Computed values

transition-state theory on HSE06-D3(BJ)//r2SCAN+rVV10 (no better than guessing on published processes) run on H-terminated Ge(100)-(2×1) (one H per dimer atom) vs. a-SiO2 (4.1 OH/nm²), initial uptake of Mo(CO)6 with no inhibitor, precursor pressure at the surface 10 Pa (remark: r2SCAN+rVV10 missed its lab check on sticking probabilities; first steps on ideal surfaces, not a film's selectivity; one patch of a glass that a learned potential made; the slab has a lower form; this approach missed its lab check on selectivity) finished: log10(uptake rate on H-terminated Ge / uptake rate on SiO2) at 150 °C = -4.3, log10(uptake rate on H-terminated Ge / uptake rate on SiO2) at 250 °C = -3.2, log10(uptake rate on H-terminated Ge / uptake rate on SiO2) at 350 °C = -2.5